Compound	Case	Theory	Remark	Result
a-HfO2 (6.7 OH/nm²)	reaction [C4H7O2]* + HfCp(NMe2)3 → NMe2* + [C4H7O2]Hf(C5H5)(NMe2)2* (HfCp(NMe2)3 = (cyclopentadienyl)tris(dimethylamido)hafnium) at a full inhibitor layer of butanoic acid (bound by nPrCOOH + OH* → C4H7O2* + H2O; 5.0 per nm²), 1.19 nm² cell	rev-vdW-DF2//r2SCAN+rVV10	not checked against measurements; from a constrained structure, not a true saddle; one patch of a glass that a learned potential made	transition-state energy relative to the separated reactants 3.64 eV; activation energy Ea referenced to the adsorbed state 4.29 eV
aluminum–zinc neutral-atom pair in isolation	lowest electronic state found, classical scattering by the repulsive part of the potential, by centre-of-mass energy	scalar-relativistic ωB97M-V	not checked against measurements	cross section for momentum transfer at an energy of 100 eV 2.95 Å²; cross section for momentum transfer at an energy of 300 eV 1.76 Å²; cross section for momentum transfer at an energy of 1000 eV 0.863 Å²; cross section for momentum transfer at an energy of 3000 eV 0.398 Å²
α-cristobalite SiO2(101) with 4.9 single silanols per nm²	reaction O-HfCl3* + H2O + H2O → O-HfCl2(OH)* + HCl + H2O (co-reactant's ligand exchange; following O-H* + HfCl4 → O-HfCl3* + HCl; the grafted Hf is bonded to one O and one OH of the surface), 1.63 nm² cell	rev-vdW-DF2//r2SCAN+rVV10	r2SCAN+rVV10 missed its lab check on barriers; a lower path may exist; the saddle may be that of another motion	Ea (relative to the adsorbed state) 1.25 eV; transition-state energy relative to the separated reactants -0.47 eV; Eb,rev referenced to the adsorbed products 0.11 eV; overall kinetic barrier for reaction and desorption (largest cumulative climb between any state and a later one) 1.93 eV
beta-Si3N4	point defect Mn_Si, charge 0, spin 3/2, about Cs symmetry, nucleus: Mn with 4 N at 1.80 to 1.85 Å, part of the defect and with the most spin	hybrid DFT (HSE06)	transition-metal guests' couplings missed their lab check; the orbital term is left out, and may be large	isotropic ⁵⁵Mn HFC a_iso -92.1 MHz; A_aniso(⁵⁵Mn) (A∥ = A_iso + 2A_aniso) -34.2 MHz
Si(110) with adsorbed H covering the rest of the surface	gain peak (mostly the symmetric Si-H stretch of SiH3 bonded to Ge) in the infrared difference spectrum (after less before, reacting groups only, field normal to the surface, 20 cm-1 line width) of the step Si2H6(g) → SiH3* + SiH3* (at two bonded surface atoms (bare Ge and bare Ge)), 1.3 nm² cell	r2SCAN+rVV10	not checked against measurements; this method's intensities are noisy on Si and Ge, and weak ones by twofold or more; the product may have lower forms	gain in integrated IR intensity per cell, taken as that of one line of matching height 44 km/mol
fluorine-on-oxygen substitutional defect in amorphous indium-gallium-zinc oxide (In:Ga:Zn molar ratio of 2:3:1)	charge -1, as a fluoride ion, with two electrons trapped near it, with F bonded to Ga at 1.96 Å, In at 2.25 Å	DFT (r2SCAN)	a learned potential made the glass	highest local vibrational mode frequency of the defect (harmonic, frozen host) 381 cm^-1; AIM charge q(F) of that atom -0.82 e
Si substituting for Hf at the 180° domain wall on (010) in ferroelectric orthorhombic (Pca2_1) HfO2	with the tetragonal pattern kept and the polar layers in register, at -1% biaxial strain across the polar axis, charge 0, defect at (0, 0, 0) of the non-polar parent's cell, one defect per 53 Å² of wall, wall moving with oxygen staying in its cation tetrahedron	LDA on r2SCAN+rVV10 geometries	not checked against measurements; the wall slides freely from some places	overall energy barrier for the domain wall to pass the defect, easier direction 0.892 eV; overall migration barrier of the domain wall past the defect in the harder direction 0.933 eV
the reaction Co(cyclo[CCHCHCHCH])* → Co* + cyclo[CCHCHCHCH]* on Si-terminated CoSi2(111)	-	rev-vdW-DF2	this method missed its lab check; no saddle was found on the path	E_max(proposed path) − E(adsorbed reactant) 1.01 eV
polar orthorhombic (space group No. 29) Hf0.5Zr0.5O2 co-substituted with Gd (6.25% of cation sites) and Si (3.12% of cation sites) plus compensating O-site vacancies (1.56% of O sites)	stress-free, one quasi-random Zr15Hf14Gd2SiO63 cell, uniform polarization reversal with oxygen crossing the cation planes, through Pbcm	HSE06 on r2SCAN+rVV10 geometries	not checked against measurements	ferroelectric switching barrier 163.9 meV per formula unit
surface species Al(C2H5)(pentane-2,4-dionato) on aluminum/scandium-terminated Al3Sc(111)	acac: acetylacetonate	rev-vdW-DF2	this method missed its lab check	energy of formation from Al(s), CH4(g), H2O(g) and H2(g) 3.59 eV
amorphous In-Ga-Zn oxide (In:Ga:Zn = 1:3:2)	O atom (bonded to 1 In and 3 Zn; 2.80 Å from the defect) at an O vacancy holding one H (charge +1; as H on metal; the missing O was bonded to 2 Ga and 1 Zn; nearest metals Ga at 1.7 Å, Zn at 1.9 Å, Ga at 2.1 Å, Ga at 2.9 Å and In at 3.5 Å)	DFT (r2SCAN)	not checked against measurements; a learned potential made the glass; without the cell's charged background, about 0.2 eV higher per unit of positive charge; with the core hole its sign may differ	initial-state O 1s core-level binding energy shift relative to the O average in the defect-free film 0.03 eV; initial-state O 1s core-level shift (CLS) from the same atom's binding energy in the pristine structure 0.00 eV
zeta-Nb2O5	point defect Ru_Nb	DFT (r2SCAN)	-	ruthenium Bader net charge at a total defect charge of +3 2.54 e; ruthenium Bader net charge at a total defect charge of +2 2.42 e; ruthenium Bader net charge at a total defect charge of +1 2.32 e; ruthenium Bader net charge at a total defect charge of 0 2.20 e; ruthenium Bader net charge at a total defect charge of -1 1.98 e; ruthenium Bader net charge at a total defect charge of -2 1.77 e